{"compound": "BiSbSe4", "space_group": "I41/acd", "method": "r2SCAN+rVV10", "formation energy per atom [eV atom⁻¹]": -0.12}
{"compound": "rhombohedral Cu3 Hg1 S8", "space_group": "No. 148", "method": "r2SCAN+rVV10", "compression modulus [GPa]": 84}
{"compound": "tetragonal Ba1 Be2 N2", "space_group": "No. 140", "method": "r2SCAN", "mean atomic volume [Å^3/atom]": 13.4}
{"compound": "monoclinic Li2 Se8 Ti5", "space_group": "No. 8", "system": "double counting: fixed, bands: r2scan, kelvin: 600", "method": "r2SCAN+DMFT at 600 K with a fixed double counting, paramagnetic", "PM-state E_gap (DMFT) [eV]": 0.0, "largest screened local moment along one axis from paramagnetic DMFT [μ_B]": 0.43, "largest single-axis instantaneous local moment from dynamical mean-field theory [μ_B]": 1.61}